Calculated properties

ZrO₂ (polar orthorhombic, No. 29) doped with Sr and Mo on 6.25% and 6.25% of the cation sites respectively, fully relaxed at zero stress, one Zr₂₈Sr₂Mo₂O₆₄ special quasirandom structure, uniform switching path that exchanges the polar and spacer layers by DFT-r2SCAN (remark: the same calculation in r2SCAN+rVV10 missed its lab check; real films switch at far lower fields) -> intrinsic coercive field for forward switching, from the steepest slope of the energy path 7.3 MV/cm, E_c,int from the path's maximum slope, backward direction 5.2 MV/cm
polar orthorhombic (Pca21) HfO2 with Ba on 3.12% of the cation sites and Nb on 6.25% of the cation sites, stress-free, one quasi-random Hf29Nb2BaO64 cell, uniform polarization reversal with oxygen crossing the cation planes, through Pbcm by DFT-r2SCAN (remark: the same calculation in r2SCAN+rVV10 missed its lab check; real films switch at far lower fields) -> intrinsic coercive field for forward switching, from the steepest slope of the energy path 17.5 MV/cm, E_c,int from the path's maximum slope, backward direction 19.1 MV/cm
Pca2₁ HfO₂ with 6.25% La on cation sites, compensated by vacancies on 1.56% of O sites, -1% biaxially strained (111) film, disorder represented by a single Hf₃₀La₂O₆₃ SQS, concerted polarization flip along the tetragonal pathway by DFT-r2SCAN (remark: the same calculation in r2SCAN+rVV10 missed its lab check; the tetragonal structure is distorted; real films switch at far lower fields) -> intrinsic coercive field for forward switching, from the steepest slope of the energy path 10.7 MV/cm, E_c,int from the path's maximum slope, backward direction 9.6 MV/cm
polar orthorhombic (Pca21) Hf0.5Zr0.5O2 with Sr on 6.25% of the cation sites and compensating vacancies on 3.12% of the O sites, (111) film at -2% biaxial strain, one quasi-random Hf15Zr15Sr2O62 cell, uniform polarization reversal with oxygen crossing the cation planes, through Pbcm by DFT-r2SCAN (remark: the same calculation in r2SCAN+rVV10 missed its lab check; real films switch at far lower fields) -> intrinsic coercive field for forward switching, from the steepest slope of the energy path 16.1 MV/cm, E_c,int from the path's maximum slope, backward direction 18.4 MV/cm